Calculated properties

| Formula | Symmetry | Method | Result |
|---|---|---|---|
| monoclinic La₆S₂SeTe₃ | C2/m, No. 12 | r2SCAN+rVV10 | reflectance at a wavelength of 450 nm 19 %; reflectance at a wavelength of 550 nm 16 %; reflectance at a wavelength of 633 nm 31 %; reflectance at a wavelength of 650 nm 38 % |
| TiFeRh6 | P4/mmm | DFT (r2SCAN) | number of electrons in occupied 3d states per Ti atom 2.7; normalized first moment of the occupied Ti 3d projected density of states about EF -2.39 eV; number of electrons in occupied 3d states per Fe atom 6.4; normalized first moment of the occupied Fe 3d projected density of states about EF -3.66 eV; number of electrons in occupied 4d states per Rh atom 8.2; normalized first moment of the occupied Rh 4d projected density of states about EF -2.84 eV |
| monoclinic CrSeTe | P2₁/m, No. 11 | r2SCAN+rVV10 | minimum chromium–selenium bond distance d_min 2.47 Å; minimum chromium–tellurium bond distance d_min 2.71 Å |
| trigonal O₆RhSbSr | P312, No. 149 | DFT (r2SCAN) | electron density-of-states effective mass 29 m_e; Nc at 300 K 3.9e+21 cm⁻³; energy separation to the next conduction band of the same spin 0.00 eV; mh 2.0 m_e; m*_DOS,h 3.5 m_e; hole effective density of states (Nv) at 300 K 1.7e+20 cm⁻³ |
| tetragonal Cl₃Cs₂ISn | I4mm, No. 107 | r2SCAN+rVV10 | electric field gradient Vzz at Sn -3.78 ×10²¹ V/m²; quadrupole asymmetry parameter for tin 0.00; electric field gradient Vzz at I 10.1 ×10²¹ V/m²; quadrupole asymmetry parameter for iodine 0.00; unsigned quadrupole coupling constant (QCC) of I 168 MHz; highest zero-field quadrupole resonance frequency of the I nuclei 50.4 MHz |
| rhombohedral NaNb₄O₂₄P₆ | R3̄, No. 148 | DFT (r2SCAN) | mean Bader atomic volume of sodium 9.6 Å3; mean Bader atomic volume of niobium 9.9 Å3; mean Bader atomic volume of phosphorus 2.8 Å3; mean Bader atomic volume of oxygen 16.6 Å3 |
| rhombohedral CaLa₂Mg₉ | R3̄m, No. 166 | DFT (r2SCAN) | elastic constant C11 56.1 GPa; elastic constant C12 24.9 GPa; elastic constant C13 20.9 GPa; elastic constant C33 69.5 GPa; elastic constant C44 20.5 GPa; elastic constant C14 0.7 GPa |
| monoclinic Ac₂NaO₆Pt | P2₁/c, No. 14 | DFT (r2SCAN) | magnetic moment 0.10 μB/atom |
| monoclinic CrO₆Pb₂U | C2/m, No. 12 | hybrid DFT (HSE06) | calculated E_gap 2.86 eV |
| cubic InZn₇ | Fm3̄m, No. 225 | DFT (r2SCAN) | minimum zinc–indium bond distance d_min 2.82 Å; closest Zn–Zn contact distance 2.82 Å |
| monoclinic Na₃NpPb₂Se₆ | C2/m, No. 12 | r2SCAN+rVV10 | saturation magnetic polarisation Js 0.089 T; P(EF) -15 % |
| orthorhombic Ni₂Zr₃ | Immm, No. 71 | DFT (r2SCAN) | plasma frequency ωp 3.76 eV; RMS Fermi velocity 3.42 ×10⁵ m/s; λ × ρ0 12.6 ×10⁻¹⁶ Ω m²; minimum plasma frequency 2.99 eV; largest principal plasma frequency 4.52 eV; ρλ product along the best axis 9.03 ×10⁻¹⁶ Ω m² |